We ran r2SCAN on a Zn atom (bonded to 5 O; to 4 O without the defect; 3.97 Å from the defect) at an O vacancy (charge +2; the missing O was bonded to 3 In; nearest metals In at 2.1 Å, In at 2.2 Å, In at 2.2 Å, Zn at 3.0 Å and In at 3.2 Å) in non-crystalline InGaZnO₄ (remark: not checked against measurements; a learned potential made the glass; without the cell's charged background, about 0.2 eV higher per unit of positive charge; with the core hole its sign may differ) and found that its Zn 1s binding energy shift in the initial-state approximation, relative to the Zn mean in the pristine film is 0.18 eV and its defect-induced initial-state shift in the Zn 1s binding energy of the same atom is -0.20 eV. We ran r2SCAN on a Zn atom (bonded to 4 O; 2.36 Å from the defect) at an O vacancy holding two H (charge +2; as one H on metal and a hydroxyl; the missing O was bonded to 2 Ga and 1 Zn; nearest metals Ga at 1.8 Å, Zn at 1.9 Å, Ga at 2.0 Å, Ga at 3.2 Å and Ga at 3.4 Å) in amorphous In-Ga-Zn oxide (In:Ga:Zn = 1:1:4) (remark: not checked against measurements; a learned potential made the glass; without the cell's charged background, about 0.2 eV higher per unit of positive charge; with the core hole its sign may differ) and found that its Zn 1s binding energy shift in the initial-state approximation, relative to the Zn mean in the pristine film is 0.27 eV and its defect-induced initial-state shift in the Zn 1s binding energy of the same atom is 0.48 eV. We ran r2SCAN on a Zn atom (bonded to 4 O; 3.13 Å from the defect) at an O vacancy (charge +2; the missing O was bonded to 4 In; nearest metals In at 2.1 Å, In at 2.2 Å, In at 2.4 Å, In at 2.8 Å and Zn at 3.0 Å) in amorphous In-Zn mixed oxide with a molar In-to-Zn ratio of 1:2 (remark: not checked against measurements; a learned potential made the glass; includes a lasting rearrangement of the glass; without the cell's charged background, about 0.2 eV higher per unit of positive charge; with the core hole its sign may differ) and found that its Zn 1s binding energy shift in the initial-state approximation, relative to the Zn mean in the pristine film is 0.06 eV and its defect-induced initial-state shift in the Zn 1s binding energy of the same atom is -0.33 eV. We ran r2SCAN on a Zn atom (bonded to 4 O; to 5 O without the defect; 2.36 Å from the defect) at an O vacancy (charge +2; the missing O was bonded to 1 In and 3 Zn; nearest metals Zn at 2.0 Å, In at 2.3 Å, Zn at 2.4 Å, Zn at 2.5 Å and In at 3.6 Å) in amorphous 5:1:6 indium-gallium-zinc oxide (remark: not checked against measurements; a learned potential made the glass; without the cell's charged background, about 0.2 eV higher per unit of positive charge; with the core hole its sign may differ) and found that its Zn 1s binding energy shift in the initial-state approximation, relative to the Zn mean in the pristine film is 0.35 eV and its defect-induced initial-state shift in the Zn 1s binding energy of the same atom is 0.65 eV. We ran r2SCAN on a Zn atom (bonded to 4 O; 2.58 Å from the defect) at interstitial H (charge -1; as a hydroxyl; nearest metals Zn at 2.3 Å, Zn at 2.5 Å, Zn at 2.6 Å, In at 2.9 Å and Zn at 2.9 Å) in amorphous 1:1:2 indium-gallium-zinc oxide (remark: not checked against measurements; a learned potential made the glass; it may ionize in a larger cell; metals trap two of the electrons, and in HSE06 such forms are almost never as stable as charge +1; includes a lasting rearrangement of the glass; without the cell's charged background, about 0.2 eV higher per unit of positive charge; with the core hole its sign may differ) and found that its Zn 1s binding energy shift in the initial-state approximation, relative to the Zn mean in the pristine film is 0.04 eV and its defect-induced initial-state shift in the Zn 1s binding energy of the same atom is 0.26 eV. We ran r2SCAN on a Zn atom (bonded to 4 O; 3.73 Å from the defect) at an O vacancy holding two H (charge +2; as one H on metal and a hydroxyl; the missing O was bonded to 3 In and 1 Zn; nearest metals Zn at 1.9 Å, In at 2.2 Å, In at 2.2 Å, In at 2.7 Å and Zn at 3.3 Å) in amorphous In-Zn oxide (In:Zn = 1:1) (remark: not checked against measurements; a learned potential made the glass; the structure isn't a minimum in HSE06; without the cell's charged background, about 0.2 eV higher per unit of positive charge; with the core hole its sign may differ) and found that its Zn 1s binding energy shift in the initial-state approximation, relative to the Zn mean in the pristine film is -0.19 eV and its defect-induced initial-state shift in the Zn 1s binding energy of the same atom is 0.08 eV. We ran r2SCAN on a Zn atom (bonded to 4 O; 2.69 Å from the defect) at interstitial H (charge -1; as a hydroxyl; nearest metals Zn at 2.5 Å, Zn at 2.6 Å, Zn at 2.7 Å, Zn at 3.0 Å and Zn at 3.0 Å) in amorphous Ga-Zn mixed oxide with a molar Ga-to-Zn ratio of 1:5 (remark: not checked against measurements; a learned potential made the glass; it may ionize in a larger cell; metals trap two of the electrons, and in HSE06 such forms are almost never as stable as charge +1; without the cell's charged background, about 0.2 eV higher per unit of positive charge; with the core hole its sign may differ) and found that its Zn 1s binding energy shift in the initial-state approximation, relative to the Zn mean in the pristine film is -0.34 eV and its defect-induced initial-state shift in the Zn 1s binding energy of the same atom is 0.21 eV. We ran r2SCAN on a Zn atom (bonded to 4 O; 3.41 Å from the defect) at an O vacancy holding one H (charge -1; as H on metal; the missing O was bonded to 2 In and 1 Ga; nearest metals Ga at 1.8 Å, In at 2.2 Å, In at 2.4 Å, Ga at 3.4 Å and Zn at 3.5 Å) in amorphous 3:1:2 indium-gallium-zinc oxide (remark: not checked against measurements; a learned potential made the glass; it may ionize in a larger cell; metals trap two of the electrons, and in HSE06 such forms are almost never as stable as charge +1; without the cell's charged background, about 0.2 eV higher per unit of positive charge; with the core hole its sign may differ) and found that its Zn 1s binding energy shift in the initial-state approximation, relative to the Zn mean in the pristine film is -0.34 eV and its defect-induced initial-state shift in the Zn 1s binding energy of the same atom is -0.01 eV.